Within DFT (PBEsol), the cation-first Ga3InSb4/GaSb interface with GaSb under +0% strain is found to have a size of the barrier's strain of 1.64 %.
Within DFT (PBEsol), the cation-first InP/InAs interface with InAs under −2% strain is found to have a size of the barrier's strain of 1.48 %.
SiGe on Ge at −2.5% strain, with Si–Si pairs was studied in DFT (PBEsol), where its size of the barrier's strain equals 0.385 %.
Within DFT (PBEsol), the cation-first AlIn3As4/AlGa3As2Sb2 interface with AlGa3As2Sb2 under +0.25% strain is found to have a size of the barrier's strain of 1.26 %.
Within DFT (PBEsol), the cation-first MgZnSe2/GaAs interface with GaAs under +0% strain is found to have a size of the barrier's strain of 2.16 %.
a layer of Al2AsSb on −1.2%-strained Ge3Sn, starting with the anion plane was studied in DFT (PBEsol), where its size of the barrier's strain equals 1.62 %.
cation-first AlP/SiGe3 at −0.76% strain with Sb–Zn pairs was studied in DFT (PBEsol), where its size of the barrier's strain equals 1.87 %.
the cation-first GaInAsSb/InAs interface with InAs under −1.2% strain was studied in DFT (PBEsol), where its size of the barrier's strain equals 1.32 %.
the cation-first GaIn3As4/GaInAs2 interface with GaInAs2 under −1.2% strain was studied in DFT (PBEsol), where its size of the barrier's strain equals 2.96 %.
the InP/Ge heterostructure containing Si–Al pairs (cation plane next to Ge, Ge strain +1%) was studied in DFT (PBEsol), where its size of the barrier's strain equals 2.49 %.
Within DFT (PBEsol), Al2Ga2PSb3 on Ga3InAs4 at +1% strain, cation first is found to have a size of the barrier's strain of 2.35 %.
Within DFT (PBEsol), MgCdSe2 on In2PAs at +0.8% strain, cation first is found to have a size of the barrier's strain of 0.347 %.
Within DFT (PBEsol), the cation-first Si3Ge/GaAs interface with GaAs under +1% strain is found to have a size of the barrier's strain of 4.05 %.
a layer of AlInAs2 on +0%-strained Al3GaAs2Sb2, starting with the anion plane was studied in DFT (PBEsol), where its size of the barrier's strain equals 0.474 %.
the cation-first ZnTe/Ga3InSb4 interface with Ga3InSb4 under +0.25% strain was studied in DFT (PBEsol), where its size of the barrier's strain equals 2.69 %.
a layer of Ga2In2PAs3 on −1%-strained Ga2AsSb, starting with the anion plane was studied in DFT (PBEsol), where its size of the barrier's strain equals 0.129 %.